PBEsol ΔSCF on r²SCAN+rVV10 geometries run on bare Ir(111) surface, surface Ir atom (bonded to 9 Ir, and to Cl of the adsorbate; level with the adsorbate-free surface's top heavy atom; one of 4 alike) beside reacted Si2Cl6 (split into Cl2Si (on Ir), Cl3Si (on Ir) and Cl (on Ir)), coverage 0.98 per nm² (remark: its lab check passed, but had no case like this; other products may be lower) finished: Ir 4f7/2 XPS peak position on a Fermi-referenced binding-energy scale calibrated with one measured line = 60.51 eV, binding energy offset of the iridium 4f7/2 photoemission peak from the substrate's own peak = -0.29 eV